According to optB88-vdW//rev-vdW-DF2, HCHO* → CH<sub>2</sub>* + O* on EtCp-precovered Ir(111) (1.9 EtCp/nm²) (1.61 nm² cell) (remark: the same calculation in rev-vdW-DF2 missed its lab check on clean surfaces' barriers; an adsorbed state may be short-lived) has a reverse activation barrier from the separately adsorbed products of 1.11 eV.
At the RPBE//rev-vdW-DF2 level, the reaction of adsorbed CH<sub>3</sub>CH<sub>2</sub>OH with adsorbed F to give adsorbed CH<sub>3</sub>CH<sub>2</sub>O and adsorbed HF on Rh(111) pre-covered with 9.9 F atoms per nm² (1.01 nm² cell) (remark: an adsorbed state may be short-lived) shows a reverse activation barrier from the separately adsorbed products of 0.91 eV.
At the optB88-vdW//rev-vdW-DF2 level, Si<sub>3</sub>H<sub>8</sub>* + I* → SiH<sub>3</sub>SiH<sub>2</sub>SiH<sub>2</sub>* + HI* at the Si-terminated (10-12) facet of NbSi<sub>2</sub> with 5.2 I per nm² already preadsorbed (1.53 nm² cell) (remark: the same calculation in rev-vdW-DF2 missed its lab check on clean surfaces' barriers; the layer rearranges into a higher form than its reference, and a lower one may exist; the barrier may be too high, as the path starts above the reactants' lowest state; the surface itself rearranges) shows a reverse activation barrier from the separately adsorbed products of 1.40 eV.
At the optB88-vdW//rev-vdW-DF2 level, HCHO* dissociation into CH<sub>2</sub>* + O* on the Mo(110) surface at an acac coverage of 2.3 nm⁻² (1.75 nm² cell, acac: acetylacetonate) (remark: the same calculation in rev-vdW-DF2 missed its lab check on clean surfaces' barriers; the layer rearranges into a lower form than its reference; the layer has a lower arrangement that the search missed) shows a reverse activation barrier from the separately adsorbed products of 2.18 eV.